Computed values

crystal; space group; method; result; measured
ScTa₂B₂O; Cmmm; DFT-PBE; "ρ 10.63 g/cm^3; formation energy ΔEcp relative to the most competing phases 251 meV atom⁻¹; cohesive energy 7.28 eV atom⁻¹; density of states at the Fermi level 0.50 per eV per atom"; -
nickel tungsten oxide; Cmcm; r²SCAN+U; "ρ 6.61 g/cm^3; formation energy ΔEcp relative to the most competing phases 72 meV atom⁻¹"; -
Be₁₁C₄N₂; P-4m2; r²SCAN+rVV10; "ρ 2.53 g/cm^3; formation energy ΔEcp relative to the most competing phases 62 meV atom⁻¹; cohesive energy 5.41 eV atom⁻¹"; -
potassium osmium phosphide KOs₂P₂; I4/mmm; r²SCAN+rVV10; "ρ 8.08 g/cm^3; cohesive energy 5.46 eV atom⁻¹; density of states at the Fermi level 0.40 per eV per atom"; -
Cs₃Zn₄Sb₅O₁₈; P-1; r²SCAN+rVV10; "ρ 5.55 g/cm^3; cohesive energy 4.17 eV atom⁻¹"; -
rubidium lithium chromium oxide RbLiCrO₄; P6₃; DFT-PBE; "ρ 2.86 g/cm^3; formation energy ΔEcp relative to the most competing phases -17 meV atom⁻¹; cohesive energy 4.79 eV atom⁻¹"; -
manganese tin sulfide Mn₂SnS₄; Cmmm; r²SCAN+rVV10; "ρ 4.28 g/cm^3; formation energy ΔEcp relative to the most competing phases 2 meV atom⁻¹; cohesive energy 4.09 eV atom⁻¹"; Mn2SnS4 (tetragonal): density = 4.15 g/cm³ (calculated from X-ray cell)
gadolinium indium oxide Gd₃InO₆; C2/m; DFT (r2SCAN); "ρ 8.10 g/cm^3; formation energy ΔEcp relative to the most competing phases 33 meV atom⁻¹; cohesive energy 6.37 eV atom⁻¹"; -
Fr7Ni2Cl11; C2/m; r²SCAN+U; "ρ 4.63 g/cm^3; formation energy ΔEcp relative to the most competing phases 41 meV atom⁻¹"; -
CaBeAs2; P21/m; DFT (r2SCAN); "ρ 4.31 g/cm^3; formation energy ΔEcp relative to the most competing phases 14 meV atom⁻¹; cohesive energy 3.70 eV atom⁻¹; density of states at the Fermi level 0.02 per eV per atom"; -
intermetallic Cs₂NaNbSn₅; Cmcm; DFT-PBE; "ρ 4.63 g/cm^3; formation energy ΔEcp relative to the most competing phases 65 meV atom⁻¹; cohesive energy 3.00 eV atom⁻¹; density of states at the Fermi level 0.65 per eV per atom"; -
FeSeBr; Pca2₁; r²SCAN+rVV10; "ρ 4.43 g/cm^3; formation energy ΔEcp relative to the most competing phases 84 meV atom⁻¹; cohesive energy 3.47 eV atom⁻¹"; -
LiH₅TeO₆; P1; DFT-PBE; "ρ 3.17 g/cm^3; formation energy ΔEcp relative to the most competing phases 38 meV atom⁻¹; cohesive energy 3.73 eV atom⁻¹"; -
thallium vanadium chloride TlVCl₃; P6₃/mmc; r²SCAN+rVV10; "ρ 5.00 g/cm^3; formation energy ΔEcp relative to the most competing phases -27 meV atom⁻¹; cohesive energy 3.82 eV atom⁻¹"; -
CsSnSbSe₃; Cm; r²SCAN+rVV10; "ρ 4.86 g/cm^3; cohesive energy 3.21 eV atom⁻¹"; -
Th2NpSi2; P4/mbm; DFT (r2SCAN); "ρ 9.95 g/cm^3; formation energy ΔEcp relative to the most competing phases -21 meV atom⁻¹; cohesive energy 5.76 eV atom⁻¹; density of states at the Fermi level 0.80 per eV per atom"; -